Simulation summary

- monoclinic SnZrK₂Te₄ in P2/m: r2SCAN+rVV10 onset of interband transitions 0.73 eV, solar absorptance at zero transmittance 66 %, light transmittance τ_v of a 10 nm layer 59 %, hyperbolic window width 0.00 eV, interband ε_2 averaged over 800–2500 nm 8.5